Calculated properties

crystal	case	method	remark	result
α-quartz SiO2(0001) with 9.7 geminal silanols per nm²	recoil ejection of OH from the surface, kick along the outward normal to the group OH as a whole, which has 1 O-Si bond to the surface and whose O lies 0.01 Å below the highest atom, 1.44 nm² cell at 0 K	r2SCAN	not checked against measurements	unrelaxed binding energy of OH (cost of removal as a neutral unit, all atoms fixed) 6.36 eV
surface obtained by adding 3.4 HF units per nm² to clean Si(100) with p(2×2) dimer buckling	recoil ejection of F from the surface, kick along the outward normal to the F atom, which has 1 F-Si bond to the surface and is outermost, 1.18 nm² cell at 0 K	HSE06 on r2SCAN geometries	the same calculation in r2SCAN missed its lab check on differences between elements' cohesive energies	E_removal (neutral F to infinite separation, unrelaxed) 5.70 eV